Crystal & Space group & Case & Theory & Volume [A^3/atom] \\
\hline
Sr2SCl2 & #164 & - & r²SCAN+D3(BJ) & 28 \\
In3AlP3Sb & #25 & +2% biaxial strain in the (100) plane & DFT-HSE06 & 27 \\